crystal & space group & system & method & workfunction [eV] \\
\hline
(110)-oriented cubic MnCo surface & Pm-3m, No. 221 & - & r2SCAN & 4.35 \\
(01-11)-oriented trigonal Nd2BiO2 surface & P-3m1, No. 164 & - & r2SCAN+rVV10 & 3.77 \\
(10-13)-oriented hexagonal YZnSi surface & P63/mmc, No. 194 & - & r2SCAN & 3.65 \\
(0001)-oriented rhombohedral Re3B surface & R-3c, No. 167 & - & r2SCAN & 5.31 \\
Ba4ZnGaN4 & Cmmm & (100) surface & r2SCAN+rVV10 & 1.89 \\
(310)-oriented tetragonal Sc4AlP5 surface & I4/m, No. 87 & - & r2SCAN & 4.39 \\
(111)-oriented tetragonal MgAuGa surface & P4/nmm, No. 129 & - & r2SCAN & 4.17 \\
(100)-oriented orthorhombic LiSrBeSi surface & Cmcm, No. 63 & - & r2SCAN+rVV10 & 3.33 \\
(001)-oriented orthorhombic Ni3Ge surface & Pmmn, No. 59 & no spin & r2SCAN & 4.94 \\
(112)-oriented tetragonal MgAuZn surface & P4/nmm, No. 129 & - & r2SCAN & 4.13 \\
CoGaAl2 & Cmcm & (011) surface & r2SCAN & 4.28 \\
(221)-oriented cubic Nb6IrSi surface & Pm-3, No. 200 & - & r2SCAN & 3.88 \\
(110)-oriented fluorite-type copper dialuminide surface & - & - & PBEsol & 4.58 \\
CaPtSi & P213 & (210) surface & r2SCAN & 3.84 \\
(10-10)-oriented hexagonal MnCo3 surface & P63/mmc, No. 194 & - & r2SCAN & 4.25 \\
(210)-oriented cubic CsSbCl3 surface & Pm-3m, No. 221 & - & r2SCAN+rVV10 & 3.83 \\